DFT results

formula, case, method, remark, "median E_a for permeation (highest transition state on the easiest route through the glass vs. the free gas, n = 5 cells) [eV]", "permeation barrier height ΔE‡ + ΔZPE (highest point of the easiest path through the glass minus the free gas, median of 5 cells) [eV]", "median diffusion barrier over 5 cells (highest point on the lowest-barrier path through the glass, relative to the lowest-energy site) [eV]", "diffusion barrier height ΔE‡ + ΔZPE (highest point of the easiest path through the glass minus the lowest site, median of 5 cells) [eV]"
compacted SiO2 glass, one CH4 molecule, r2SCAN+rVV10, not checked against measurements; the glass is a bond-switching model, 2.59, 2.79, 2.64, 2.74